Computed values

- rhombohedral PbBi₂TiO₆ (space group R3), +1% (0001) biaxial strain: MACE-MPA-0+D3(BJ) (machine-learned potential) mean atomic volume 15.2 A^3/atom